{"formula": "polar o-phase (Pca21) Hf0.5Zr0.5O2 (100) film with 6 layers of metal ions and vacuum on both sides", "case": "polar axis c, Hf and Zr in alternate planes, with 2 H2O taken up on each face per 26 Å² cell", "xc": "r2SCAN+rVV10", "remark": "not checked against measurements", "mean bond length of O bound to 3 cations (at the polarization's negative face) [Å]": 2.13, "mean Bader charge of O bound to 3 cations (at the polarization's negative face) [e]": -1.33, "mean bond length of OH bound to 1 cation (at the polarization's negative face) [Å]": 2.15, "mean Bader charge of OH bound to 1 cation (at the polarization's negative face) [e]": -0.71, "mean bond length of OH bound to 2 cations (at the polarization's negative face) [Å]": 2.15, "mean Bader charge of OH bound to 2 cations (at the polarization's negative face) [e]": -0.68}
{"formula": "vacuum-separated ZrO2 (112) slab containing 8 cation planes and constructed from the tetragonal structure (space group P42/nmc)", "case": "indexed on a 3.6 × 3.6 × 5.2 Å cell, with 4 H2O taken up on each face per 37 Å² cell", "xc": "r2SCAN+rVV10", "remark": "not checked against measurements; it may have no barrier to the lower form; only metastable", "mean bond length of O bound to 3 cations (at the surface) [Å]": 2.09, "mean Bader charge of O bound to 3 cations (at the surface) [e]": -1.29, "mean bond length of OH bound to 1 cation (at the surface) [Å]": 2.18, "mean Bader charge of OH bound to 1 cation (at the surface) [e]": -0.69, "mean bond length of OH bound to 3 cations (at the surface) [Å]": 2.37, "mean Bader charge of OH bound to 3 cations (at the surface) [e]": -0.71}
{"formula": "vacuum-separated HfO2 (101) slab containing 2 cation planes and constructed from the tetragonal structure (space group P42/nmc)", "case": "indexed on a 3.6 × 3.6 × 5.2 Å cell, in-plane lattice relaxed, with areas as cut, bare", "xc": "r2SCAN+rVV10", "remark": "not checked against measurements; the film left that phase as it relaxed, and what it became depends on the search", "mean bond length of O bound to 3 cations (at the surface) [Å]": 2.14, "mean Bader charge of O bound to 3 cations (at the surface) [e]": -1.33, "mean bond length of O bound to 4 cations (at the surface) [Å]": 2.14, "mean Bader charge of O bound to 4 cations (at the surface) [e]": -1.33}